Calculated properties

1. AlN (wurtzite), La content 16.7% of cation sites, stress-free, one quasi-random Al40La8N48 cell, lowest unconstrained path found for polarization reversal in 48 formula units: HSE06 on r²SCAN+rVV10 geometries theoretical band gap (at the transition state) 3.38 eV
2. otherwise H-covered Ge(001)-2×1, with its top layer of Si, band of the Si-H stretch of SiH bonded to Cl and two Ge (one mode per cell) at the reacting site before the step Cl* + H* → HCl(g) (with both atoms from the first of two neighbouring top atoms that aren't dimerised (SiH-Cl and SiH-H); each site atom also has an outer H), 2.6 nm² cell: DFT-PBEsol (remark: not checked against measurements) infrared intensity (per cell, field normal to the surface) 0.2 km/mol